Hf4FeZn (space group #123) by r2SCAN (remark: doubtful: a missing or small moment may come from starting with too little spin, or none) -> single-crystal elastic constant C33 175.0 GPa, single-crystal elastic constant C44 77.85 GPa